* RbCrCl₃ (space group C2/c): r2SCAN+U+rVV10 slope of E_g versus pressure -97.3 meV/GPa, calculated band-gap deformation potential dE_g/d ln V 1.92 eV, calculated direct band gap deformation potential ∂E_g,dir/∂ln V 1.62 eV, volume scaling exponent of the magnetic moment 0.10, bulk modulus (K) 19.7 GPa